DFT results

Calculations on an atomically thin sheet of Al2SSe (biaxially strained in plane by +6%) with r2SCAN+D4 yield an electron affinity χ of 3.96 eV. Calculations on an atomically thin sheet of As2S3Sb2SeTe2 with AM05 (remark: doubtful) yield an electron affinity χ of 4.12 eV. With PBEsol, we obtain for an atomically thin sheet of Ge2SSe3 (same cell size and shape as Sn2SSe3) (remark: doubtful) an electron affinity χ of 6.12 eV. Calculations on an atomically thin sheet of Hf4S5Se3 with HSE06@PBE yield an electron affinity χ of 4.80 eV. Calculations on an atomically thin sheet of molybdenum diselenide (MoSe2) (uniaxial strain of +2.4% in the sheet plane, transverse to the shortest primitive vector) with rSCAN yield an electron affinity χ of 4.23 eV. With HSE06@PBE, we obtain for a sheet of HfSe2 (+2.4% uniaxial strain in its plane, at right angles to a shortest lattice vector, other dimensions held) an electron affinity χ of 4.56 eV. With r2SCAN+D3(BJ), we obtain for an atomically thin sheet of boron antimonide (BSb) an electron affinity χ of 4.21 eV. Calculations on an atomically thin sheet of molybdenum trioxide (MoO3) with LAK yield an electron affinity χ of 6.30 eV. With optB88-vdW, we obtain for an atomically thin sheet of SbScSeTe2 (biaxially strained in plane by +2.4%) (remark: doubtful) an electron affinity χ of 4.96 eV. With PBE, we obtain for a sheet of SnSSe (on the lattice of PtSSe) an electron affinity χ of 4.96 eV. Calculations on an atomically thin sheet of CaH2O2 with LDA yield an electron affinity χ of 0.74 eV. Calculations on a sheet of ZrSnS4 with r²SCAN yield an electron affinity χ of 6.33 eV. With r²SCAN, we obtain for an atomically thin sheet of Hf3S5Te (biaxially strained in plane by +6%) (remark: doubtful) an electron affinity χ of 4.77 eV. Calculations on an atomically thin sheet of BiSbSeTe2 (same cell size and shape as InSbSeTe2) with PBE (remark: doubtful) yield an electron affinity χ of 4.30 eV. With LDA, we obtain for an atomically thin sheet of HfSe4Zr an electron affinity χ of 5.38 eV. Calculations on an atomically thin sheet of SSeW with WC yield an electron affinity χ of 3.76 eV.